r²SCAN predicts that cubic HfNi4Rh [F-43m] has a Ni-site μ_spin magnitude (incl. SOC) of 0.43 μB, a Rh-site μ_spin magnitude (incl. SOC) of 0.41 μB and a net μ_spin (SOC) of 1.68 μB per formula unit.
r²SCAN shifted to the HSE06 gap gives La2H4S [R-3m] a no(589 nm) of 2.60 and a refractive index for 589 nm light polarised parallel to the c-axis of 2.52.
r²SCAN+rVV10 gives monoclinic BaCuSiTe3 [Pc] a computed smallest valence-to-conduction band separation at the same k-point of 1.74 eV and a computed Eg^SOC of 1.49 eV. Experiment gives BaCuSiTe3 (monoclinic) a band gap of 1.65 eV.
r²SCAN gives tetragonal AsPd2Y5 [I4/mcm] a Bader volume averaged over Y sites of 18.7 Å³, a Bader volume averaged over Pd sites of 31.9 Å³ and a Bader volume averaged over As sites of 36.4 Å³.
r²SCAN+U predicts that triclinic Mg8O16V5 [P1] has a bulk modulus B of 166 GPa.
r²SCAN gives NiGaCr4Se8 [F-43m] a dNN(Ni–Se) of 2.36 Å, a dNN(Ga–Se) of 2.43 Å and a dNN(Cr–Se) of 2.51 Å.
r²SCAN gives orthorhombic Al2BaCu [Cmcm] a dNN(Cu–Al) of 2.49 Å and a dNN(Ba–Cu) of 3.43 Å.
HSE gives orthorhombic AgCuO4Rh [Imma] a computed energy gap for one spin direction of 2.88 eV.